Computed values

Calculations on the (11-20) face of Ga2AlSb3 (P3m1) (4.4 Å thick film) with r²SCAN yield a VBM depth below vacuum of 5.1 eV.